BiAu2Ca4P in P2/m, monoclinic by PBEsol → wavenumber of the lowest-lying optical phonon at the Brillouin zone centre (negative if imaginary) 36.01 cm-1
InAgAu4 in C2/m, monoclinic, under uniaxial strain of +1.6% in the [001] direction by r2SCAN → DOS within ~0.2 eV of E_F 0.301 states/eV per atom, strain-induced change in total energy 0.702 meV atom⁻¹, uniaxial stress (tension positive) 0.412 GPa
Mo3NbCN in Imm2, orthorhombic by PBEsol → longitudinal wave velocity of the polycrystalline aggregate 7.448 km/s, transverse elastic wave velocity in the polycrystal 4.240 km/s, θ_D from elastic constants 609.6 K
CdCaAsH in P6_3mc, hexagonal by r2SCAN (remark: without LO-TO splitting) → highest-frequency Γ mode without LO–TO splitting 1359 cm-1
Zn4MgS3Se2 in R3m, rhombohedral, under uniaxial strain of +3.6% in the [1-100] direction by PBEsol → low-frequency dielectric constant 9.3
AuNb7 in P4/mmm, tetragonal by PBEsol (remark: without LO-TO splitting) → highest-frequency Γ mode without LO–TO splitting 245 cm-1
1T-vanadium(IV) selenide in P-3m1, trigonal, +3% [1-100]/[11-20] shear strain by LDA → magnetization M 0.04 μB/atom
NaHSe in R-3m by HSE06 → volume 19.6 Å³ per atom
Rh2NiGe in P4/mmm by HSE06 → wavenumber of the lowest-lying optical phonon at the Brillouin zone centre (negative if imaginary) 120.4 cm-1
Cd6TeSe5 in P31m, trigonal by PBEsol → directionally averaged hole effective mass (harmonic mean) 0.161 m₀, polycrystalline shear modulus in the Voigt-Reuss-Hill approximation 14.68 GPa, aggregate Young's modulus Y (VRH) 40.10 GPa, Γ-point frequency of the computational cell's topmost phonon branch 190.2 cm-1, mixing energy relative to CdSe and CdTe in the P63mc structure 4.756 meV atom⁻¹, Poisson's ratio from the Hill-averaged bulk and shear moduli 0.366
AlGaLa in Amm2, orthorhombic by r2SCAN → volume 24.7 Å³ per atom
ordered Sc0.5Al0.5N in Pmmn, orthorhombic, under uniaxial strain of +3% in the [100] direction by PBEsol → calculated min. direct gap 0.867 eV